Computed values

BaSrPb4 (P2/m)
functional: MS-PBEl
remark: doubtful: it includes the strain energy of another functional's geometry
heat of formation: -0.49 eV/atom

SrSb2 (#11)
functional: r2SCAN meta-GGA
heat of formation: -0.81 eV/atom